We ran optB88-vdW//rev-vdW-DF2 on the reaction chd* → cyclo[CH2CHCHCHCHCH]* + H* on Rh(111) precovered with 7.9 CO per nm² (1.01 nm² cell, chd: 1,3-cyclohexadiene) (remark: not checked against measurements) and found that its reaction energy (each species adsorbed separately) is -0.22 eV.